r²SCAN run on Cr₂CaB₆ (Immm) finished: elastic stiffness C11 = 397 GPa, elastic stiffness C12 = 64.6 GPa, elastic stiffness C13 = 61.2 GPa, elastic stiffness C22 = 315 GPa, elastic stiffness C23 = 142 GPa, elastic stiffness C33 = 443 GPa
r²SCAN run on InNi₂Sc (Pmma) finished: electronic density of states at the Fermi level N(EF) = 0.76 per eV per atom
r²SCAN run on beta-MgAgSb (P4/nmm), 121Sb Mössbauer spectrum finished: δIS (Sb, rel. to InSb) = 0.57 mm/s, nuclear quadrupole coupling constant of antimony = -2.69 mm/s, electric field gradient Vzz at Sb = 6.14 ×10²¹ V/m², asymmetry parameter of the electric field gradient at Sb = 0.00
r2SCAN+U run on Na₃FeBO₇P (P2₁/m) finished: formation enthalpy = -2.33 eV per atom
r²SCAN run on CoMoB (Pnma) finished: Mo 4d PDOS at EF (states/eV/Mo atom) = 0.30, Co 3d PDOS at EF (states/eV/Co atom) = 0.42, B 2p PDOS at EF (states/eV/B atom) = 0.049
r2SCAN+U run on Pu₃NaCs₄Br₁₂ (C2/m) finished: modulus of the Pu atomic spin moment with SO coupling = 5.16 μ_B, net spin moment μS from a spin-orbit calculation = 16.60 μB per formula unit
r²SCAN run on RhNi₃Sr₂Sb₄ (P4̄m2) finished: real part of the dielectric function at 633 nm = -2.6, imaginary dielectric function ε2(633 nm) = 11
r²SCAN run on Ga₃Mo₂Ta₄C₃ (C2/c) finished: resistivity–mean free path product along the worst axis = 32.0 ×10⁻¹⁶ Ω m²
r2SCAN+rVV10 run on MnLa₆Te₂ (P6̄2m) finished: calculated fundamental gap including spin–orbit effects = 0.00 eV
r2SCAN+rVV10 run on La₆Sb₅As (C2/m) finished: modulus of elasticity in shear = 34.8 GPa, modulus of elasticity in tension = 87.2 GPa, Poisson's ratio σ = 0.25, ρ_calc = 6.19 g/cc, K = 59.0 GPa, universal anisotropy = 1.3
r²SCAN run on RhBaGe₂ (Cmcm) finished: calculated band-gap energy = 0.00 eV
r²SCAN run on Ni₇Co (Fm3̄m) finished: unscreened free-carrier plasma energy ħω_p = 6.76 eV, negative of the ratio of the real to the imaginary part of the permittivity at 633 nm = 0.55, solar absorptance at zero transmittance = 28 %, fraction of daylight transmitted by a 10-nm-thick film = 18 %, average interband contribution to Im(ε) in the 800–2500 nm range = 34
r²SCAN run on IrPTe (P21/c) finished: CBM effective mass = 0.70 mₑ
r²SCAN run on Ru₅MnTi₄ (P4/mmm) finished: electronic density of states at the Fermi level N(EF) = 0.35 per eV per atom
r²SCAN run on Ga₃MgSc₅ (P6₃/mcm) finished: mean Sc Bader volume = 13.4 Å^3, mean Mg Bader volume = 8.5 Å^3, mean Ga Bader volume = 34.5 Å^3
r²SCAN run on Cu₃CaLi₄F₁₂ (Im3̄) finished: m(Cu) = 0.76 μ_B, m(F) = 0.06 μ_B
r²SCAN run on Ti4CoGa (P4/mcc) finished: absolute value of the nuclear quadrupole coupling constant of cobalt = 24.1 MHz, highest ν_NQR(Co) = 5.17 MHz, electric field gradient Vzz at Ga = 5.13 ×10²¹ V/m², asymmetry parameter of the electric field gradient at Ga = 0.00, absolute value of the nuclear quadrupole coupling constant of gallium = 21.2 MHz, highest ν_NQR(Ga) = 10.6 MHz
r²SCAN run on Ga₂RhCoFe₂Ti₂ (P4̄m2) finished: logarithmic volume derivative of the magnetic moment = 15.7, K = 194 GPa
r2SCAN+rVV10 shifted to the HSE06 gap run on NaGeVS₃ (P2₁/m) finished: refractive index along the b axis at 589 nm = 2.48, refractive index along a* (λ = 589 nm) = 2.61, c-axis refractive index at 589 nm = 3.84
r²SCAN run on CsRhSe₂O₈ (P3̄) finished: CBM effective mass = 5.50 mₑ
r²SCAN run on Rh₃NiLa₂ (R3̄m) finished: average volume per atom = 18.0 Å³ per atom
r²SCAN run on Cd₂Ho (P6/mmm) finished: elastic stiffness C11 = 135 GPa, elastic stiffness C12 = 42.7 GPa, elastic stiffness C13 = 41.1 GPa, elastic stiffness C33 = 75.1 GPa, elastic stiffness C44 = 32.0 GPa
r2SCAN+rVV10 run on TlK₂RbI₄ (P2/m) finished: formation enthalpy = -1.45 eV per atom
r²SCAN run on Zr₂Hf₇Sc (Cmmm) finished: average Sc Bader charge = 1.26 e, average Hf Bader charge = -0.15 e, average Zr Bader charge = -0.09 e